Q: What does MACE-MPA-0 (machine-learned potential) give for the (001) surface of Mg2GeSi2O8 (space group C2/m) (15.2 Å film)?
A: The surface energy is 1.30 J/m2.

Q: What does HSE06 give for the Co4 Ga3 Zn1 (11-20) surface (space group #166) (slab thickness = 6.0 Å) (remark: doubtful)?
A: The spin polarisation near the Fermi level is 22.15 %.

Task: estimate the vdW-DF-C09 result for the (11-20) surface of B5SbAs4 (space group R3m) (5.2 Å film) (remark: doubtful: it includes the strain energy of another functional's geometry).
Answer: surface energy 1.65 J/m2

Q: What does r2SCAN give for the Ni3 V2 (001) surface (space group #63) (slab thickness = 6.1 Å)?
A: The computed band gap is 0.00 eV.

Q: What does HSE06 give for AuInSTe (space group Cm)?
A: The computed band gap is 0.00 eV.

Task: estimate the AM05 result for Sb substituting for Ni in Ni2B (space group I4/mcm) (1 in 16).
Answer: density of states within about 0.4 eV of the Fermi level 0.509 states/eV per atom

Task: estimate the PBEsol result for a (100) film of Sr2Ni3 (about 8 Å thick, with Ca for the outermost Sr).
Answer: mean distance to the nearest neighbour 2.572 Å, height between the outermost atoms 6.615 Å and distance from a replaced site to the nearest atom of the rest of the film 3.030 Å

Task: estimate the mBEEF result for the In1 Sc2 Se1 (11-20) surface (space group #166) (slab thickness = 3.6 Å).
Answer: work function 3.65 eV

Task: estimate the PET-MAD-S 1.6 (machine-learned potential) result for As3 Ge1 Li1 Si1 (space group #9).
Answer: energy of formation -0.24 eV/atom

Q: What does r2SCAN-L give for Ga at the Al position in Al4 Cu1 Ir1 Ru2 (space group #123) (1 of 16 replaced)?
A: The density of states within about 0.4 eV of the Fermi level is 0.316 states/eV per atom.

Task: estimate the LDA result for Pb at the Ge position in Al3 Ge2 Mg3 Pt1 (space group #189) (1 of 6 replaced) (remark: doubtful: it includes the strain energy of another functional's geometry).
Answer: substitution energy 0.94 eV

Task: estimate the HISS result for a slab cut parallel to the (100) plane of Cl1 Hg1 Tl1 (ca. 9 Å thick, in the ordered crystal's own setting).
Answer: computed band gap 1.44 eV

Q: What does r2SCAN-L give for the neutral N interstitial in Au1 S2 Sc4 Se1 (space group #10) (32-atom simulation cell, with respect to the elemental phases) (remark: doubtful: it includes the strain energy of another functional's geometry)?
A: The defect formation energy is -0.50 eV.

Task: estimate the HSE06 result for the neutral Li vacancy in Li2ZnGeO4 (lithium zinc germanate) (space group #31) (32-atom simulation cell, with respect to the elemental phases) (remark: doubtful: it includes the strain energy of another functional's geometry).
Answer: defect formation energy 6.26 eV

Task: estimate the HISS result for the (110) surface of Rb3As2 (space group C2/c) (18.9 Å film).
Answer: density of states within about 0.2 eV of the Fermi level 0.677 states/eV per atom

Task: estimate the HSE06 result for the (100) surface of Zr4PtCu (space group I422) (10.0 Å film) (remark: doubtful: it includes the strain energy of another functional's geometry).
Answer: surface energy 1.89 J/m2

Q: What does HSE06+D3 give for S at the I position (site 1 of 2) in Br2 I2 Nb1 (space group #71) (1 of 16 replaced)?
A: The computed widest gap near the Fermi level is 1.400 eV, the computed gap between filled and empty levels is 1.400 eV, the net spin moment of the cell is 1 μB and the largest spin moment on one atom is 0.385 μB.

Q: What does r2SCAN give for BaAs3 (space group P21/c)?
A: The volume is 29.2 Å³/atom.

Q: What does r2SCAN+D3(BJ)-ATM give for the Ga2 Ti1 Zr2 (100) surface (space group #127) (slab thickness = 10.5 Å)?
A: The work function is 3.80 eV.

Task: estimate the HSE06+D3 result for InGa2Te3 (space group C2/m).
Answer: lattice constant a 18.05 Å, lattice constant b 4.158 Å, lattice constant c 10.85 Å, density 5.409 g/cm³, mean distance to the nearest neighbour 2.618 Å and β of the conventional cell 106.1 °

Task: estimate the PBEsol result for the (010) surface of Sc6SiTe5 (space group C2/m) (6.1 Å film).
Answer: computed band gap 0.00 eV

Task: estimate the PBEsol result for the Ba4 S1 Se3 (11-20) surface (space group #166) (slab thickness = 9.2 Å).
Answer: ionization energy 3.95 eV

Task: estimate the OFR2 result for the (110) surface of Ag2Cu3Al8 (space group Cmmm) (13.7 Å film).
Answer: work function 4.28 eV

Task: estimate the MACE-MPA-0 (machine-learned potential) result for Mn1 Re1 Ta2 (space group #51).
Answer: energy of formation -0.34 eV/atom

Q: What does r2SCAN+SOC give for a neutral Si vacancy in Zr4SiC2 (space group P21/m) (28-atom cell)?
A: The density of states within about 0.4 eV of the Fermi level is 0.525 states/eV per atom.

Q: What does r2SCAN give for In3 N1 Sb2 (space group #119)?
A: The energy of formation is 0.11 eV/atom.

Task: estimate the PBEsol result for a neutral Ga-on-Cr antisite defect in Cr1 Ga1 Rh6 (space group #123) (32-atom simulation cell, with respect to the elemental phases).
Answer: defect formation energy -0.37 eV

Task: estimate the LDA result for the Hf3 Mn4 Ta1 (110) surface (space group #123) (slab thickness = 10.9 Å).
Answer: net moment 0.48 μB/atom

Task: estimate the r2SCAN+D3(BJ) result for an ultrathin sheet of Hf3 S8 Ti1 (space group #166) (1L).
Answer: ionization energy 6.57 eV

Q: What does TM give for a slab cut parallel to the (100) plane of Al2 Ti1 V1 (~8 Å thick ({110} of the parent tetragonal lattice))?
A: The work function is 4.25 eV.

Q: What does PBEsol give for Al2 In1 Mn1 S8 Zn2 (space group #12)?
A: The energy of formation is -0.84 eV/atom.

Task: estimate the PET-OMat-S (machine-learned potential) result for V7 W6 (space group #166).
Answer: shear modulus (Hill average) 87.33 GPa, Young's modulus (Hill average) 232.8 GPa, elastic constant C11 353.5 GPa, elastic constant C12 170.2 GPa, elastic constant C13 170.4 GPa and elastic constant C33 358.8 GPa